DFT results

NaAg2ScBr6 (R3) was studied in r2SCAN+rVV10, where its m* of holes parallel to the (001) plane equals 2.5 m_e and its m*_h,∥c equals 1.5 m_e.
Within r2SCAN+rVV10, Rb2NpPuS4 (P2/m) is found to have an effective hole mass parallel to b of 0.38 m_e, a hole effective mass at 6° from the a axis of 4.3 m_e and a hole effective mass at 6 degrees from the direction perpendicular to the ab plane of 28 m_e.
TlMnVS3 (Cmcm) was studied in r2SCAN meta-GGA, where its m*_h,∥c equals 1.2 m_e, its hole mass along the a-axis equals 1.8 m_e and its effective hole mass parallel to b equals 4.6 m_e.
Al(NH3)2I3 (C2/m) was studied in r2SCAN+rVV10, where its hole effective mass along a* equals 1.0 m_e, its effective hole mass parallel to b equals 1.6 m_e and its m*_h,∥c equals 38 m_e.
Within r2SCAN+rVV10, GdAt2Br (C2/m) is found to have a m*_h (2° off [101]) of 0.49 m_e, an effective hole mass parallel to b of 1.6 m_e and a m*_h (4° off [10−1]) of 1.9 m_e.
Within r2SCAN meta-GGA, PbBiIO6 (P312) is found to have a m* of holes parallel to the (001) plane of 5.1 m_e and a m*_h,∥c of 2.5 m_e.
KNiAl2(PO4)3·2H2O (C2/c) was studied in r2SCAN+U, where its hole effective mass at 16° from the a axis equals 5.1 m_e, its effective hole mass parallel to b equals 12 m_e and its hole effective mass at 16 degrees from the direction perpendicular to the ab plane equals 41 m_e.
Within r2SCAN+U+rVV10, MnPO3F·2H2O (P-1) is found to have a m*_h (6° off [01−1]) of 4.5 m_e and a hole effective mass at 6° from the a axis of 24 m_e.
Within r2SCAN meta-GGA, CaZn2TeO6 (R3) is found to have a m* of holes parallel to the (001) plane of 7.5 m_e and a m*_h,∥c of 6.3 m_e.
Zr3Sn2S8 (C2/m) was studied in r2SCAN+rVV10, where its hole effective mass at 3 degrees from the direction perpendicular to the ab plane equals 0.32 m_e, its hole effective mass at 3° from the a axis equals 0.55 m_e and its effective hole mass parallel to b equals 2.0 m_e.
Within r2SCAN+U+rVV10, Rb3LiCo2Br8 (P-3m1) is found to have a m* of holes parallel to the (001) plane of 4.0 m_e and a m*_h,∥c of 19 m_e.
Within r2SCAN+rVV10, CaLaAgTe2Se (Cmcm) is found to have a m*_h,∥c of 0.48 m_e, a hole mass along the a-axis of 0.74 m_e and an effective hole mass parallel to b of 1.1 m_e.